Crystal; Space group; Case; Theory; Atomic volume [Å3/atom]
tetragonal Li2Ag4SnGe; P4/mmm, No. 123; 1/1 superlattice; GGA-PBEsol; 17